Computed values

We ran DFT-PBEsol on In5La4Se13 (space group Pbam) (lattice fixed to that of La4In5S13) and found that its bulk modulus is 104 GPa.

When InAu5 (space group P2/m) is calculated with SevenNet-l3i5 (machine-learned potential), the bulk modulus is 109 GPa.

We ran PET-OMAD-S (machine-learned potential) on CuNaI6 (space group P-1) (lattice fixed to that of NaAuI6) and found that its bulk modulus is 7 GPa.

We ran DFT-PBEsol on Cd2HgSSe2 (space group Cm) and found that its bulk modulus is 55 GPa.

When BiSF (space group P63mc) is calculated with r²SCAN+D3(BJ), the bulk modulus is 59 GPa.

We ran PET-MAD-S 1.6 (machine-learned potential) on Al6PdCuLa6Si4 (space group P-62m) and found that its bulk modulus is 66 GPa.

When GaCoPdHf (space group F-43m) is calculated with DFT-HSE06, the bulk modulus is 156 GPa.

We ran PET-OMAD-S (machine-learned potential) on Mo4W5Ta (space group P4/mmm) and found that its bulk modulus is 270 GPa.

When Al3Co2Mn (space group I4/mmm) is calculated with DFT-PBEsol, the bulk modulus is 178 GPa.

When In4HgPd (space group Imma) is calculated with PET-MAD-S 1.6 (machine-learned potential), the bulk modulus is 60 GPa.

When Cu4Y2Sb5 (space group I4/mmm) is calculated with PET-OMAD-S (machine-learned potential), the bulk modulus is 79 GPa.

When H5NCl2 (space group Imm2) is calculated with rev-vdW-DF2, the bulk modulus is 16 GPa.

When Co7Fe (space group Fmmm) is calculated with PET-OMat-S (machine-learned potential), the bulk modulus is 178 GPa.

When MoZrSiC3 (space group P3m1) is calculated with PET-OMat-S (machine-learned potential), the bulk modulus is 169 GPa.

When Zr5B4 (space group R-3m) is calculated with MACE-MPA-0 (machine-learned potential), the bulk modulus is 120 GPa.

When SnV2O6 (space group C2/c) is calculated with MACE-MPA-0 (machine-learned potential), the bulk modulus is 81 GPa.